Simulation summary

Task: estimate the rev-vdW-DF2 result for the loss of one H atom from adsorbed CHNH2 to the N/Ti-terminated TiN(100) surface, leaving CHNH* and H* (remark: not checked against measurements).
Answer: ΔE of reaction with adsorbates at infinite separation 0.29 eV